Ru(C$_6$H$_6$)(chd)/O$_3$ thermal ALD process for Ru on Ru(10$\bar{1}$5), doses: 10 Pa for 2 s then 100 Pa for 10 s, with 5 s purges, chd: 1,3-cyclohexadiene | a mean-field microkinetic model on RPBE//rev-vdW-DF2 (worse than guessing on published processes) (remark: this model missed its lab check; every site acts as a step edge in the model; the precursor already loosens a ligand as it lands; the model has no sink for the precursor's carbon, so any that stays limits growth; saturation is unsure, as dense layers rebuild the surface) | lower bound of the atomic layer deposition temperature window, scanned over 50–400 °C 200 °C
gas-phase oxidative addition Ru(Me-amd)2(CO) + HCl → RuH(Me-amd)2Cl(CO), Me-amd: N,N'-dimethylacetamidinate | ωB97X-D3(BJ) | Ru Hirshfeld charge (first reactant) 0.47 e | second reactant's reacting Cl–H bond length 1.28 Å | Cl–H Mayer bond order in the second reactant (reacting bond) 0.99 | chlorine partial charge in reactant 2 (Hirshfeld scheme) -0.13 e
β-Ga2O3 (C2/m), interstitial Ga, net spin 0 μB at charge +3 and 1 μB at charge +2 | HISS (remark: one charge is never the lowest (negative U)) | mass-weighted displacement ΔQ between charge states +3 and +2 3.15 amu^½ Å | peak atomic displacement for the +3/+2 charge-state pair 0.21 Å
reaction MoCp(CO)2(NO)* → Mo(cyclo[CCHCHCHCH])(CO)2(NO)* + H* on Mo(110) precovered with 11.4 H per nm², simulation cell of 1.75 nm² in the surface plane | r²SCAN+rVV10//rev-vdW-DF2 (remark: the same calculation in rev-vdW-DF2 missed its lab check on clean surfaces' barriers; an adsorbed state may be short-lived; the barrier may be too high, as the path starts above the reactants' lowest state) | transition-state energy relative to the adsorbed reactant 2.01 eV
reduced-density amorphous InGaZnO$_4$ (ρ = 5.53 g cm⁻³), O vacancy (charge +1; the missing O was bonded to 1 In, 1 Ga and 2 Zn; nearest metals Ga at 1.8 Å, Zn at 2.0 Å, In at 2.3 Å, Zn at 2.6 Å and Ga at 3.5 Å) | HSE06 on r²SCAN geometries (remark: not checked against measurements; a learned potential made the glass; this form is never the stable one in HSE06) | rms EPR linewidth ΔB$_{rms}$ (whole pattern, In, Ga and H hyperfine structure) 59.7 mT | standard deviation of the full EPR spectrum due to In, Ga and H hyperfine splittings excluding the largest-contributing nucleus 36.3 mT | PR_spin (fraction of cell, ≈170 atoms) 0.069
free-standing (111) slab of cubic (Fm-3m) HfO$_2$ with 5 cation layers, H$_2$O adsorbed on both faces, 2 per 44 Å² on each | r²SCAN+rVV10 (remark: not checked against measurements; the film left that phase as it relaxed, and what it became depends on the search) | avg. cation Bader charge, cation layer no. 1 from surface, avg. of both faces 2.66 e | avg. cation Bader charge, cation layer no. 2 from surface, avg. of both faces 2.66 e | avg. cation Bader charge, cation layer no. 3 from surface, avg. of both faces 2.67 e
5-atom Bi cluster on Si(100)-(2×1):H with one H on each dimer atom, most stable three-dimensional or standing geometry | r²SCAN+rVV10 | shortest Bi-Bi distance in the cluster 2.95 Å | nearest-neighbour distance to surface H 2.88 Å | Σq_Bader over the cluster atoms 0.15 e | net Hirshfeld spin moment of the cluster 0.8 Bohr magnetons | cluster–support adhesion energy, E$_{adh}$ (gas-phase cluster fixed in the adsorbed geometry as reference, positive for binding) 0.69 eV
t-Hf$_{0.5}$Zr$_{0.5}$O$_2$:Ga (P42/nmc) with 6.25% Ga on the cation sublattice and 1.56% charge-compensating V_O on the O sublattice, film constrained in plane to the (111) net of the polar phase, biaxially strained by -2%, own lowest-energy orientation, alloy modeled by one Hf$_{15}$Zr$_{15}$Ga$_2$O$_{63}$ SQS | DFT (PBEsol) (remark: the same calculation in r2SCAN+rVV10 missed its lab check; the tetragonal cell is distorted, and is tetragonal only on average; the cell is held, and may deform if free) | mean static relative permittivity at constant strain 29.0 | zero-frequency out-of-plane permittivity, strain-clamped, with the fourfold axis roughly 55° from the film normal 25.2 | minimum principal static dielectric constant (clamped, constant strain) 19.1 | middle principal static relative permittivity at fixed strain 27.3 | largest principal static ε$_r$ at constant strain 40.5
amorphous indium-zinc oxide (1:3 In:Zn), Zn atom (bonded to 4 O; 3.99 Å from the defect) at an O vacancy holding two H (charge 0; as two H on metals; the missing O was bonded to 1 In and 3 Zn; nearest metals Zn at 2.1 Å, Zn at 2.1 Å, Zn at 2.3 Å, In at 2.3 Å and Zn at 3.2 Å) | HSE06 on r²SCAN geometries (remark: such values missed their lab check; a learned potential made the glass) | C_Q(⁶⁷Zn) -17.8 MHz
cassiterite (SnO$_2$), scandium atom occupying a tin lattice site (Sc$_{\mathrm{Sn}}$), charge state -1 | DFT (PBEsol) | on-site force constant of Sc along the softest direction 11.2 eV/Å² | on-site force constant of Sc along the intermediate principal axis 14.5 eV/Å² | Sc self-force constant along the stiffest principal axis 19.2 eV/Å²
C diffusion into the Si-terminated IrSi(011) surface, axes b < a < c, 1.3 C atoms/nm², from its most stable site on the surface to that up to 2.15 Å deep | RPBE + harmonic transition-state theory on rescaled rev-vdW-DF2 geometries and vibrations (remark: not checked against measurements) | decadic logarithm of the 200 °C rate coefficient in s⁻¹ -3.2 | decadic logarithm of the 300 °C rate coefficient in s⁻¹ -0.4 | decadic logarithm of the 400 °C rate coefficient in s⁻¹ 1.6
cubic Laves phase LaOs$_2$, r²SCAN geometry | r²SCAN+SOC | average carrier speed at the Fermi level 3.17 ×10⁵ m/s
the reaction Ir(EtCp)(chd)(g) + 69/2 N2O(g) → Ir(s) + 13 CO2(g) + 69/2 N2(g) + 17/2 H2O(g), chd: 1,3-cyclohexadiene | r²SCAN+rVV10//rev-vdW-DF2 (remark: this method missed its lab check, putting depositions too far uphill) | reaction energy without zero-point or thermal corrections -85.64 eV | reaction free energy at 200 °C with each gas at 1 bar -102.01 eV | reaction free energy at 300 °C with each gas at 1 bar -105.09 eV | reaction free energy at 400 °C with each gas at 1 bar -108.24 eV
reaction HfOF(g) + e⁻ → HfF⁻(g) + O(g) | r²SCAN-D4//ωB97X-D3(BJ) (remark: not checked against measurements) | 0 K thermochemical threshold energy 7.36 eV
near-interfacial H_i defect in an a-SiO$_2$/a-InGaZnO$_4$ stack, within amorphous InGaZnO$_4$, 1.0 Å off interface 1, attached to 1 O in charge state q = +1, to 2 Ga in charge state q = -1 | HISS (remark: one site in one model; one charge is only metastable; the same calculation in HSE06 missed its lab check) | (+1/0) charge transition level above the VBM of amorphous InGaZnO$_4$ 6.57 eV
gas-phase reaction BMe2(OiPr) → BMe2(OH) + propene | CCSD(T)//PBE0-D3(BJ) (remark: not checked against measurements) | ΔH$_{rxn}$ at 298 K 60.1 kJ mol⁻¹
amorphous SiO2 with 4.1 Si-CH3 per nm², etch step (*O)3Si(CH3) + HF(g) → (*O)3SiF + CH4(g) (HF replacing CH3), four-coordinate silicon site, initial bond distances 1.62, 1.64 and 1.67 Å to oxygen and 1.85 Å to carbon, 1.45 nm² cell | transition-state theory on r²SCAN+rVV10 (remark: this method missed its lab check on barriers; may include the release of crowding strain; one patch of a glass that a learned potential made; one site of one small amorphous model) | log10 of the rate per vacant site in s⁻¹ for barrier crossing from the gas phase, 1 Torr and 25 °C -19.5 | log10 of the rate per vacant site in s⁻¹ for barrier crossing from the gas phase, 1 Torr and 250 °C -10.2 | log10 of the rate per vacant site in s⁻¹ for barrier crossing from the gas phase, 1 Torr and 600 °C -5.2 | log10 of the rate constant (s⁻¹) from the adsorbed state at 25 °C -16.6 | log10 of the rate constant (s⁻¹) from the adsorbed state at 250 °C -4.6 | log10 of the rate constant (s⁻¹) from the adsorbed state at 600 °C 1.8
Al$_3$Sc (Pm$\bar{3}$m), manganese diffusion via vacancies, occupying the Al lattice site, associated with a missing Al atom | RPBE on r²SCAN geometries (remark: not checked against measurements) | solute–vacancy binding energy (positive = attractive) -0.06 eV
gaseous AlF2, name: aluminium difluoride | binary-encounter-Bethe (BEB) theory on Hartree-Fock orbitals with an ωB97M-V threshold (remark: not checked against measurements) | peak electron-impact TICS 4.35 Å² | electron ionization (EI) cross-section peak energy 96 eV
a shorted capacitor of polar (Pca21) HfO2 (001) between N-ended NbN(111) electrodes, 8 cation planes thick, rock-salt NbN strained to fit the film, abrupt single-domain model, polarization counted from cubic fluorite | r²SCAN+rVV10 (remark: not checked against measurements) | bulk value of the average out-of-plane cation–anion polar shift 0.29 Å
wurtzite-type Al$_{0.83}$Sc$_{0.17}$N with gadolinium substituted on 2.08% of the cation sites, stress-free, Al$_{39}$Sc$_8$GdN$_{48}$ SQS supercell, one configuration, monodomain | r2SCAN meta-GGA (remark: not checked against measurements) | elastic stiffness C$_{11}$ 339 GPa | elastic stiffness C$_{12}$ 141 GPa | elastic stiffness C$_{13}$ 123 GPa | elastic stiffness C$_{33}$ 282 GPa | elastic stiffness C$_{44}$ 104 GPa
GaN(0001) with an overlayer of Al$_2$O$_3$, Ga atom (bonded to 4 N at 1.93 to 1.96 Å; 1.7 Å into the GaN from the interface at the N face (000-1) of GaN) in a stack | HSE06 ΔSCF (remark: atoms' shifts narrowly missed their lab check; one small model of the interface; the glass has partly ordered) | Ga 2p chemical shift from the average binding energy in the bulk-like region of the GaN 0.12 eV
reaction Ti(N(CH3)2)2* + H* → Ti(N(CH3)2)* + HN(CH3)2* on Si-terminated TiSi(210) (axes b < c < a) | r²SCAN+rVV10//rev-vdW-DF2 (remark: the same calculation in rev-vdW-DF2 missed its lab check; a lower minimum lies just before the saddle; only an estimate, as no saddle converged) | barrier height from the separately adsorbed reactants 1.21 eV
gaseous RhCp(C2Me2)(CO), name: (2-butyne)(carbonyl)(cyclopentadienyl)rhodium | PBE0-D3(BJ)//ωB97X-D3(BJ) (remark: not checked against measurements) | IP_vert 7.18 eV | adiabatic ionization potential 6.74 eV | AEA (anion rearranges) 0.19 eV | VDE of the anion after isomerisation 2.33 eV
RuCpEt(CO)2 adsorbed on diamond(100)-(2×1), with one H on each dimer atom, coverage 0.99 per nm², intact | r²SCAN+rVV10 (remark: not checked against measurements) | adsorption energy, negative when adsorption is favourable -0.60 eV
gas-phase reaction Sb(OtBu)3 → Sb(OtBu)2 + OtBu | CCSD(T)//PBE0-D3(BJ) (remark: not checked against measurements) | bond-breaking enthalpy at 298 K 330.8 kJ mol⁻¹
Rh(111) (clean surface), surface Rh atom (bonded to 9 Rh, and to 2 C of the adsorbate; 0.2 Å above the adsorbate-free surface's top heavy atom; one of 2 alike) beside reacted MgCp2 (split into C5H5Mg (on Rh) and C5H5 (on Rh)), surface coverage 1.01 nm⁻² | r²SCAN ΔSCF on r²SCAN+rVV10 geometries (remark: its lab check passed, but had no case like this; other products may be lower) | Rh 3d5/2 BE (vs. E$_F$, one-point calibration to experiment) 307.15 eV | E$_B$(Rh 3d5/2) − E$_B$(substrate Rh 3d5/2) -0.07 eV | initial-state contribution to the substrate-referenced rhodium 3d5/2 binding-energy shift -0.32 eV | Rh 3d5/2 final-state shift vs. the substrate line 0.25 eV
amorphous In-Zn oxide (In:Zn = 1:5), In atom (neighbours O at 2.09, 2.13, 2.16, 2.19 and 2.24 Å; nearest metal Zn at 2.97 Å; 3.26 Å from the defect) at interstitial H (charge 0; as H on metal; nearest metals Zn at 1.6 Å, Zn at 1.8 Å, In at 2.7 Å, Zn at 2.9 Å and Zn at 2.9 Å) | HSE06 on r²SCAN geometries (remark: a learned potential made the glass; the structure isn't a minimum in HSE06; this form is never the stable one in HSE06) | s contribution to the local spin moment in the PAW sphere -0.002 electrons | p-projected spin density integrated over the atomic PAW sphere -0.002 electrons | on-site d spin population (PAW sphere) 0.000 electrons
3C-SiC (F-43m), B on C's site, 3C polytype, charge +1, spin 1, about C3v symmetry, nucleus: Si with 3 C at 1.89 Å and 1 B at 1.93 Å, 1.93 Å from the atom with the most spin | DD-PBE0 on HSE06 geometries (remark: the ground state is unsure; the isotropic part lacks core polarization) | ²⁹Si Fermi contact term 17.4 MHz | ²⁹Si anisotropic hyperfine parameter b (with A∥ = a + 2b) 0.51 MHz
the aqueous cleavage of the Ti-N bond of Ti(NH2)3-NHTi(NH2)3 (a cluster model of a nitrogen-rich nitride of Ti) by H3PO4, 3 further explicit waters, etchant at 1 mol/L, a path on which the metal first binds the new group | PBE0-D3(BJ)/SMD//B3LYP-D4 (remark: this method missed its lab check; the change with temperature is unreliable; rough, as its top isn't a saddle; the metal has fewer neighbors than in many solids, so may react far more easily than its film; the metal may hold too few waters; ωB97M-V's barriers on metals are below measured ones; forms with a further bridge, which can be much lower, were left out) | log10 of the pseudo-first-order Eyring rate constant per bond in s⁻¹ at 80 °C and 1 mol/L etchant 5.3 | log10 of the pseudo-first-order Eyring rate constant per bond in s⁻¹ at 160 °C and 1 mol/L etchant 6.7
CH$_2$OH* on Si/Ti-terminated Ti$_5$Si$_3$(0001) | rev-vdW-DF2 (remark: the program warned about an electronic state) | net charge of the adsorbed species by Bader analysis -0.68 e | Δφ on adsorption at 1.44 nm² per adsorbate -0.30 eV | highest harmonic vibrational frequency of the adsorbate 3542 cm-1
($\bar{1}$11) crystal plane of beta-phase ZrF$_4$, as a surface, reaction Zr* + 4 F* + 3 HBr(g) → Zr vacancy + ZrFBr3(g) + 3 HF(g) at a top Zr atom (originally bonded to 6 F), lateral cell area of 1.80 nm² | ωB97M-V//r²SCAN+rVV10 (remark: r2SCAN+rVV10 missed its lab check on which materials etch) | ΔE$_{overall}$ per atom removed 3.38 eV